r2SCAN+SOC run on CuPb₃Zr₅ (P6₃/mcm, hexagonal), at 1 GPa finished: density of states within about 0.4 eV of the Fermi level = 0.728 states/eV per atom
PBE+D3(BJ) run on vacancy-ordered double perovskite cesium hexachlorotellurate(IV) finished: computed smallest direct gap = 2.837 eV
SevenNet-l3i5 (machine-learned potential) run on ClCu₂I (Pmc2₁, orthorhombic) finished: bulk modulus = 44 GPa
MACE-MPA-0 (machine-learned potential) run on In2PCl (Pmn21) finished: bulk modulus = 40 GPa
EAM (force field) run on AgAl₂Co (P3m1, trigonal) (remark: doubtful: it relaxed to a cell whose proportions differ from the given one's by over 8%) finished: bulk modulus = 104 GPa
r²SCAN run on titanium (Fm3̄m, cubic) finished: density of states within about 0.2 eV of the Fermi level = 1.559 states/eV per atom, mean Fermi velocity = 3.495 10⁵ m/s
r²SCAN run on Zr2Rh4AlSb (R-3m), -2% biaxial strain in the (0001) plane finished: strain normal to the (0001) plane = 2.623 %
WC run on TiCu3O4 (P2/m), at 1.5 GPa finished: magnetic moment = 0.12 μB per atom